DFT results

| compound | symmetry | system | functional | remark | result |
|---|---|---|---|---|---|
| a-InGaZnO₄ with 6.9 surface OH sites per nm² | - | band of the rock of CH2 bonded to C and N (mixed with the rock of CH3 bonded to C; the higher in wavenumber of 2 such; one mode per cell) at the reacting site before the step O-H* + O-SiH2(NEt2)* → (O)2SiH2* + HNEt2 (earlier: SiH2(NEt2)2 binds at O-H and loses NEt2 as HNEt2), computational cell 1.2 nm² in area | GGA-PBEsol | such values missed their lab check in r2SCAN+rVV10; one small patch, and a learned potential made the glass | ν̃_harm 1181 cm-1 |
| SiO₂(101) (α-cristobalite, 4.9 single silanols/nm²) | - | band of the O-H stretch of OH bonded to Si and Y (one mode per cell) at the reacting site before the step Y-O-H* + HfCl4 → Y-O-HfCl3* + HCl (earlier: YCp3 binds at O-H and loses Cp as CpH, then H2O replaces the grafted group's Cp with OH, releasing CpH (twice)), computational cell 1.6 nm² in area | rev-vdW-DF2 | such values missed their lab check in r2SCAN+rVV10; one OH had gained or lost an atom beforehand, which the equation doesn't show | ν̃_harm 3702 cm-1 |
| bare Ru(0001) | - | band of the torsion of CH3 bonded to three Ru (2 modes per cell) at the reacting site before the step AlMe2* → AlMe* + Me* (earlier: AlMe3 monomer dissociates at its bond to Me), 1.0 nm² cell | r²SCAN+rVV10 | such values missed their lab check in r2SCAN+rVV10; one Me had left the Al atom beforehand, which the equation doesn't show; other bonds also changed, which the equation doesn't show | ω_harm (intensity-weighted mean) 479 cm-1; ω_harm (D in place of H) 340 cm-1 |
| adsorbate-free Al(111) | - | band of the bend of CH bonded to two C (mixed with the C-C stretch of CH bonded to two C; bend of CH bonded to two C and Ru; the 3rd highest in wavenumber of 6 such; one mode per cell) at the reacting site after the step RuCp2 → Ru(C5H5)* + C5H5*, computational cell 1.1 nm² in area | r²SCAN+rVV10 | such values missed their lab check in r2SCAN+rVV10; the product may have lower forms | ν̃_harm 1077 cm-1 |
| Si(100)-(2×1), with one H on each dimer atom | - | band of the C-C stretch of CH bonded to two C (mixed with the Si-C stretch of C bonded to two C and Si; bend of CH bonded to two C; the 4th highest in wavenumber of 4 such; one mode per cell) at the reacting site after the step Si-H* + SiPh(OMe)3 → Si-SiPh(OMe)2* + MeOH, 1.2 nm² cell | GGA-PBEsol | the product may have lower forms | ν̃_harm 1106 cm-1 |
| GaAs | - | complex formed by a Ga antisite on the As site and a substitutional N impurity at the As site (GaAs–NAs), charge 0, Cs symmetry, local vibrational mode: the 2nd highest of 3 | RPBE at r²SCAN's lattice | the ground state's spin is unsure; another spin is lower in r2SCAN | harmonic frequency calculated in the 64-atom host supercell with one k-point 444 cm-1 |
| GaN | - | complex formed by a substitutional Li impurity at the Ga site and a substitutional Sc impurity at the Ga site (LiGa–ScGa), charge -2, Cs symmetry, local vibrational mode: the 3rd highest of 9, mostly of atoms other than the defect's Li | RPBE at r²SCAN's lattice | may lie within the host's longitudinal optical band | ν_harm 736 cm-1 |
| hydroxylated m-HfO₂(1̄11) with 2.3 terminal and 2.3 bridging OH groups per nm² | - | band of the O-H stretch of OH bonded to Hf (one mode per cell) at the reacting site before the step O-H* + AlMe3 → O-AlMe2* + CH4, computational cell 1.3 nm² in area | rev-vdW-DF2 | such values missed their lab check in r2SCAN+rVV10 | ν̃_harm 3684 cm-1 |
| adsorbate-free Ir(111) | - | band of the in-plane vibration of H bonded to three Ir (the lower in wavenumber of 2 such; one mode per cell) at the reacting site before the step SiH3* → SiH2* + H* (earlier: SiH4 dissociates at its bond to H), computational cell 1.0 nm² in area | rev-vdW-DF2 | such values missed their lab check in r2SCAN+rVV10; one H had left the Si atom beforehand, which the equation doesn't show | ν̃_harm 395 cm-1 |
| hydroxyl-covered (0001) face of alpha-Al₂O₃ with 15.3 bridged OH groups/nm² | - | band of the bend of CH bonded to two C and Ru (mixed with the C-C stretch of CH bonded to two C and Ru; the 3rd highest in wavenumber of 5 such; 3 modes per cell) at the reacting site after the step O-H* + Ru(EtCp)2 → O-Ru(EtCp)* + EtCpH, computational cell 1.4 nm² in area | rev-vdW-DF2 | such values missed their lab check in r2SCAN+rVV10; the product may have lower forms | ω_harm (intensity-weighted mean) 1003 cm-1 |
| bare Mo(110) | - | band of the torsion of CH3 bonded to two Mo and Pt (mixed with the symmetric Mo-C stretch of CH3 bonded to two Mo and Pt; one mode per cell) at the reacting site after the step Pt(MeCp)Me3 → Pt(MeCp)Me2* + Me*, 1.1 nm² cell | GGA-PBEsol | such values missed their lab check in r2SCAN+rVV10; other bonds also changed, which the equation doesn't show; the product may have lower forms | ν̃_harm 421 cm-1 |
| 4H-SiC | P63mc | B on Si's site next to interstitial O, 4H polytype, charge -1, Cs symmetry, local vibrational mode: the highest of 5, shared by the defect's O and B | HSE06 at r²SCAN's lattice | - | ν_harm 1278 cm-1 |
| (0001) surface of β-Si₃N₄ bearing 6.0 NH₂ and 6.0 NH per square nanometer | - | band of the bend of NH bonded to Ru and Si (mixed with the bend of NH bonded to two Si; rock of CH2 bonded to two C; the lower in wavenumber of 2 such; one mode per cell) at the reacting site after the step N-H* + Ru(EtCp)(dmpd) → N-Ru(EtCp)* + Hdmpd (dmpd = 2,4-dimethylpentadienyl), computational cell 1.5 nm² in area | rev-vdW-DF2 | such values missed their lab check in r2SCAN+rVV10; the product may have lower forms | ν̃_harm 761 cm-1 |